{"compound": "ScGaN2 (scandium gallium nitride)", "space_group": "C2/m, no. 12", "system": "(010) face, 7.7 Å thick", "method": "DFT (LDA)", "remark": "doubtful: it includes the strain energy of another functional's geometry", "surface energy [J/m²]": 2.7}
{"compound": "intermetallic Sr2Cu", "system": "film with its surfaces parallel to the (110) planes, about 8 Å thick, with magnesium in place of the outermost copper", "method": "DFT-PBEsol", "mean distance to the nearest neighbour [Å]": 3.309, "height between the outermost atoms [Å]": 5.964, "distance from a replaced site to the nearest atom of the rest of the film [Å]": 3.345}
{"compound": "Tl2Pd3Se4", "space_group": "Fmmm", "system": "Mg substituting for Tl, 1 in 8", "method": "DFT-HSE06", "calculated widest gap near the Fermi level [eV]": 0.627, "calculated gap between filled and empty levels [eV]": 0.000}
{"compound": "intermetallic MoCoGa", "space_group": "F-43m, no. 216", "system": "W-for-Mo substitution, site fraction 1/8", "method": "PBEsol+DMFT", "largest lasting moment of a d shell in the paramagnet [μB]": 0.057, "largest instantaneous moment of a d shell [μB]": 1.783}
{"compound": "Cd3Hg3SeTe5", "space_group": "Pmm2", "system": "neutral Hg vacancy (site 3 of 3), 24-atom cell, from the pure elements", "method": "vdW-DF", "remark": "doubtful: it includes the strain energy of another functional's geometry", "defect formation energy [eV]": 0.8}
{"compound": "Ca2MgS3", "space_group": "P-3m1", "system": "P substituting for S (next to 6 Ca), 1 in 12", "method": "DFT-HSE06", "calculated widest gap near the Fermi level [eV]": 2.288, "calculated gap between filled and empty levels [eV]": 0.000, "net spin moment of the cell [μB]": 1, "largest spin moment on one atom [μB]": 0.330}
{"compound": "Li2TlAsS4", "space_group": "I-42m, no. 121", "method": "DFT-HSE06", "mean electron mass [electron masses]": 0.79}
{"compound": "RhSbS3", "space_group": "P2_1/m, no. 11", "method": "r2SCAN+D3(BJ)", "lattice constant a [Å]": 6.308, "lattice constant b [Å]": 3.635, "lattice constant c [Å]": 8.929, "density [g/cm³]": 5.204, "mean distance to the nearest neighbour [Å]": 2.426, "β of the conventional cell [°]": 90.40}
{"compound": "IrCoGe2", "space_group": "P4/mmm", "method": "DFT (LDA)", "net moment [μB per atom]": 0.0}
{"compound": "Cu4Si2SeS5", "space_group": "Cm", "method": "MS2", "remark": "doubtful: it includes the strain energy of another functional's geometry", "energy of mixing from Cu2SiS3 and Cu2SiSe3 in the Cmc21 structure [meV/atom]": 2.572}
{"compound": "Ge4Si11C", "space_group": "Cm, no. 8", "method": "GFN1-xTB (tight binding)", "density of states within about 0.4 eV of the Fermi level [states/eV per atom]": 0.109}
{"compound": "pyrope garnet Mg3Al2Si3O12", "method": "DFT-HSE06", "calculated widest gap near the Fermi level [eV]": 7.058, "calculated gap between filled and empty levels [eV]": 7.058, "experimental value": "band gap = 8.7 eV (pyrope, 300 K, normal-incidence specular reflectance)"}
{"compound": "MgMnIn4Se8 (magnesium manganese indium selenide)", "space_group": "R3m, no. 160", "method": "DFT-r2SCAN", "net moment [μB per atom]": 0.4}
{"compound": "(110) SnPo surface", "space_group": "F-43m, no. 216", "system": "5.1 Å thick", "method": "DFT-HSE06", "remark": "doubtful: it includes the strain energy of another functional's geometry", "surface energy [J/m²]": 0.1}
{"compound": "rhombohedral BiAlO3", "space_group": "R3c", "method": "DD-r2SCANH", "calculated widest gap near the Fermi level [eV]": 4.719, "calculated gap between filled and empty levels [eV]": 4.719}
{"compound": "intermetallic Au2SnBi", "space_group": "P-6m2, no. 187", "method": "r2SCAN+SOC", "remark": "doubtful: it includes the strain energy of another functional's geometry", "energy of formation [eV per atom]": 0.0}